## ordered Mg0.5Hg0.25Cd0.25S (I-42m)
r²SCAN results
vib. free energy (50 K): 37 meV per atom
vib. free energy (100 K): 32 meV per atom
vib. free energy (200 K): 13 meV per atom
vib. free energy (298 K): -16 meV per atom
vib. free energy (600 K): -146 meV per atom
vib. free energy (1000 K): -377 meV per atom

## C6H4HgN4S2 (C2/c)
r²SCAN+rVV10 results
vib. free energy (50 K): 158 meV per atom
vib. free energy (100 K): 156 meV per atom
vib. free energy (200 K): 145 meV per atom
vib. free energy (298 K): 129 meV per atom
vib. free energy (600 K): 55 meV per atom
vib. free energy (1000 K): -86 meV per atom

## calcium indate (Cmcm)
r²SCAN results
vib. free energy (50 K): 57 meV per atom
vib. free energy (100 K): 56 meV per atom
vib. free energy (200 K): 46 meV per atom
vib. free energy (298 K): 28 meV per atom
vib. free energy (600 K): -65 meV per atom
vib. free energy (1000 K): -244 meV per atom

## LaTeO4F (C2/m)
r²SCAN results
vib. free energy (50 K): 57 meV per atom
vib. free energy (100 K): 54 meV per atom
vib. free energy (200 K): 39 meV per atom
vib. free energy (298 K): 15 meV per atom
vib. free energy (600 K): -95 meV per atom
vib. free energy (1000 K): -296 meV per atom